GGA-PBEsol run on MgNdPO (space group R-3m, no. 166) finished: formation enthalpy = -1.98 eV atom⁻¹
SCAN run on SnAuYS3 (space group Cmcm, no. 63), (001) biaxial strain, ε∥ = +1.5%, ε⊥ = 0 finished: calculated VBM–CBM gap = 1.14 eV
r2SCAN+rVV10 run on SnZnSSe (space group P3m1) finished: cell volume per atom = 25.6 Å³ per atom
SG4 run on Ga3Zn3Ag2 (space group R32, no. 155) finished: calculated VBM–CBM gap = 0.00 eV